Simulation summary

Measurements on CuGaTe2 (I-42d) find an electronic permittivity of 8 (298 K, from refractive index squared).
Q: What does HSE06 with independent particles give for chalcopyrite copper gallium telluride (I-42d) (wavelength: 589)?
A: The electronic dielectric constant ε∞ (HSE06, IPA) is 9.05.

Task: estimate the HSE06 with independent particles result for Ag2SnTe2S (Cmc21).
Answer: electronic dielectric constant ε∞ (HSE06, IPA) 8.78 and absorption coefficient α at λ = 248 nm from the HSE06 band structure 70.08 per μm

Q: What does HSE06 with independent particles give for Sr4IrO6 (R-3c)?
A: The electronic dielectric constant ε∞ (HSE06, IPA) is 4.34 and the absorption coefficient α at λ = 193 nm from the HSE06 band structure is 41.95 per μm.

Task: estimate the HSE06 with independent particles result for SnN2 (Pa-3).
Answer: electronic dielectric constant ε∞ (HSE06, IPA) 6.14 and absorption coefficient α at λ = 248 nm from the HSE06 band structure 24.99 per μm

Q: What does HSE06 with independent particles give for MgZn3Te4 (I-42m)?
A: The electronic dielectric constant ε∞ (HSE06, IPA) is 6.45 and the absorption coefficient α at λ = 248 nm from the HSE06 band structure is 79.31 per μm.

Q: What does HSE06 with independent particles give for Li3VSe4 (P-43m)?
A: The electronic dielectric constant ε∞ (HSE06, IPA) is 4.54 and the absorption coefficient α at λ = 193 nm from the HSE06 band structure is 62.59 per μm.

Q: What does HSE06 with independent particles give for Sc2SnTe4 (C2/m)?
A: The electronic dielectric constant ε∞ (HSE06, IPA) is 11.58 and the absorption coefficient α at λ = 193 nm from the HSE06 band structure is 106.58 per μm.

Task: estimate the HSE06 with independent particles result for CaIn2P2 (P63/mmc).
Answer: electronic dielectric constant ε∞ (HSE06, IPA) 9.24 and absorption coefficient α at λ = 248 nm from the HSE06 band structure 137.85 per μm

Q: What does HSE06 with independent particles give for MgCr2Se4 (Fd-3m)?
A: The electronic dielectric constant ε∞ (HSE06, IPA) is 7.52 and the absorption coefficient α at λ = 193 nm from the HSE06 band structure is 93.30 per μm.

Q: What does HSE06 with independent particles give for CuMgInTe3 (Cm) (wavelength: 589)?
A: The electronic dielectric constant ε∞ (HSE06, IPA) is 7.19.

Task: estimate the HSE06 with independent particles result for Cu2MgSnSe4 (I-4).
Answer: electronic dielectric constant ε∞ (HSE06, IPA) 7.00 and absorption coefficient α at λ = 248 nm from the HSE06 band structure 58.10 per μm

Task: estimate the HSE06 with independent particles result for In2Te2Se (Cc).
Answer: electronic dielectric constant ε∞ (HSE06, IPA) 7.61 and absorption coefficient α at λ = 248 nm from the HSE06 band structure 101.23 per μm

Task: estimate the HSE06 with independent particles result for AgCd2InSe4 (I-42m).
Answer: electronic dielectric constant ε∞ (HSE06, IPA) 6.19 and absorption coefficient α at λ = 248 nm from the HSE06 band structure 49.67 per μm

Q: What does HSE06 with independent particles give for Ga2GeTe (I-42d)?
A: The electronic dielectric constant ε∞ (HSE06, IPA) is 11.41 and the absorption coefficient α at λ = 248 nm from the HSE06 band structure is 152.84 per μm.

Q: What does HSE06 with independent particles give for MgCd2Te3 (Cc)?
A: The electronic dielectric constant ε∞ (HSE06, IPA) is 6.06 and the absorption coefficient α at λ = 248 nm from the HSE06 band structure is 77.93 per μm.

Task: estimate the HSE06 with independent particles result for Cu6TaNbTe8 (P-4m2).
Answer: electronic dielectric constant ε∞ (HSE06, IPA) 8.91 and absorption coefficient α at λ = 248 nm from the HSE06 band structure 71.86 per μm